Computed values

Crystal  Space group  Case  Theory  Formation enthalpy [eV per atom]
Al4SiO8  C2/m  -  r2SCAN  -3.19
Ba₃Rh₄Zn₄  I4̄3m  -  r2SCAN  -0.42
MoHg6As7P7  R3  -  r²SCAN+rVV10  0.16
BaMn₃(P₂O₇)₂  P2₁/c  -  r²SCAN+U  -2.63
CoNiAlSi2  P3m1  -  r2SCAN  -0.49
ZnSc₂Se₄  Pnma  -  r2SCAN  -1.61
AcAs  Fm3̄m  -  r2SCAN  -1.78
Ba₂CoUO₆  Fm3̄m  -  r²SCAN+U  -2.95
CuGaO2  Pna21  no spin  HSE06  -1.30
Be₂Si  Fm3̄m  spin-unpolarized  r²SCAN+rVV10  0.25
TaNb  Cmmm  -  r2SCAN  0.00
HfNbO₄  C2/c  -  r2SCAN  -3.23